First-principles data

Within HSE06+D3, BClBrI (P21/m) is found to have a min. B–1NN distance of 1.728 angstrom and a longest B–neighbour distance in the first coordination sphere of 2.113 angstrom.